DFT results

crystal, space group, method, result, experiment
ordered Ge0.5Si0.5O2, P3_121, HSE06 hybrid DFT, theoretical band-gap energy 6.5 eV, -
MgMo2O4, Fd-3m, r2SCAN+U+rVV10, smallest principal effective mass of holes 2.47 m0; hole effective mass in the heaviest direction 2.47 m0; abs(E_v↑ − E_v↓) 0.00 eV; energy separation between the highest and second-highest valence bands at the VBM k-point 0.22 eV, -
(30-31)-oriented Au3CaPd2 surface, P6/mmm, r2SCAN meta-GGA, work function Φ 4.4 eV, -
Cu4P10Sn, R3m, r2SCAN meta-GGA, mean atomic volume 18 Å³ per atom, -
(150)-oriented As2BaPd surface, Cmcm, r2SCAN meta-GGA, work function Φ 3.6 eV, -
In31NbS16Sn16, P2, r2SCAN+rVV10, G 17 GPa; Young's modulus 45 GPa, -
(001)-oriented SnZn2Zr surface, P4/mmm, r2SCAN meta-GGA, surface energy per unit area 1.2 J m-2, -
(001)-oriented B2Mn5Si surface, I4/mcm, r2SCAN meta-GGA, surface energy per unit area 2.1 J m-2, -
Al8BeIn8O32Zn7, Fmm2, r2SCANh, magnetization M 0.0 μB/atom, -
CoGaHf4, P4/mcc, r2SCAN meta-GGA, mean atomic volume 19 Å³ per atom, -
BaF4Mg, Cmc2_1, r2SCAN meta-GGA, G 34 GPa; Young's modulus 86 GPa, "shear modulus = 33.18 GPa (orthorhombic, 293 K, Hill average of single-crystal constants, ultrasonic pulse)"
(103)-oriented Ga5Pd2Sc5 surface, Immm, GGA-PBEsol, surface energy per unit area 1.5 J m-2, -
NiTe4Zr2, Cm, r2SCAN+rVV10, formation energy from the elements -0.9 eV atom⁻¹, -
AgF12Sb2, P-1, r2SCAN+rVV10, formation energy from the elements -2.3 eV atom⁻¹, -
MgSb4Te7, P-3m1, HSE06 hybrid DFT, theoretical band-gap energy 0.4 eV, -
MgGa2Te4, I-4, r2SCAN meta-GGA, r2SCAN electronic dielectric constant 7.58, -